First-principles data

* MgNi2In (space group P63/mmc): DFT (r2SCAN) mean atomic volume 15.0 Å^3/atom
* Cd3MgSe4 (space group R3m): DFT (r2SCAN) lowest Γ-point phonon frequency excluding acoustic modes (imaginary reported as negative) 28.51 cm^-1
* Cd3ZnSeTe3 (space group R3m), (10-10) in-plane biaxial strain of -0.75%: Stillinger-Weber (force field) lowest Γ-point phonon frequency excluding acoustic modes (imaginary reported as negative) 39.58 cm^-1
* TlCoF6 (space group R-3): DFT (r2SCAN) magnetic moment 0.50 μ_B/atom